First-principles data

Within PBEsol, the (11-20) facet of RbGeSbBr6 (P312) (film thickness 10.8 Å) is found to have an electron affinity χ of 4.01 eV.
A sheet of Bi2In3SbTe9 (Cm) (1 layer) was studied in HSE06+D3, where its electron affinity χ equals 4.92 eV.